DFT results

With PET-OMat-S (machine-learned potential), we obtain for HfMnIr intermetallic in Imma, No. 74 (remark: without LO-TO splitting) a highest optical phonon frequency at Γ of 320 cm-1.
With MACE-MPA-0 (machine-learned potential), we obtain for the strontium gold oxide SrAu2O2 in I41/amd, No. 141 (remark: without LO-TO splitting) a highest optical phonon frequency at Γ of 506 cm-1.
Calculations on LuSbO4 in I41/amd, No. 141 with GGA-PBEsol (remark: without LO-TO splitting) yield a highest optical phonon frequency at Γ of 808 cm-1.
Calculations on the calcium nickel platinum oxide Ca2NiPtO6 in P-3m1, No. 164 with GGA-PBEsol (remark: without LO-TO splitting) yield a highest optical phonon frequency at Γ of 682 cm-1.